Simulation summary

We ran r2SCAN on Cu interstitial near the SiO₂/Si₃N₄ interface (0.5 Å into the amorphous SiO2 from interface 2, bonded to 2 N + 2 O at charge +2, bonded to 1 N + 1 O + 2 Si at charge -1) (remark: one site in one model; shallow levels aren't counted; its depth differs with its charge) and found that its stable charge with the Fermi level at the VBM of amorphous Si3N4 is 1 e and its stable charge with the Fermi level at the CBM of amorphous Si3N4 is -1 e.